Calculated properties

With PBEsol, we obtain for Cs₄CdIn₂Cl₁₂ (R-3m) (at the lattice parameters of Cs₄CdBi₂Cl₁₂) a conduction-band effective mass of 0.36 m_0.
Calculations on Ni₃Pt₄Cu (P4/mmm) (at 2.5 GPa) with r2SCAN yield a density of states N(E) averaged over approximately E_F ± 0.2 eV of 0.855 states/eV per atom, a spin polarisation near the Fermi level of -57.58 % and a maximum atom-resolved spin moment of 1.002 μ_B.
With r2SCAN, we obtain for Ag3AlS4 (Pmm2) a density of states N(E) averaged over approximately E_F ± 0.4 eV of 0.635 states/eV per atom and an energy relative to the ordered I-42m structure of 16.66 meV per atom.
With MS0, we obtain for NbMnAl (P6₃/mmc) (antiferromagnetic order between adjacent (0001) planes) a magnetization M of 0.00 μB per atom.